| Compound | Symmetry | Theory | net magnetic moment μ [μ_B/atom] |
|---|---|---|---|
| ordered AgBr$_{0.5}$Cl$_{0.5}$ | P4/mmm | r2SCAN+rVV10 | 0.00 |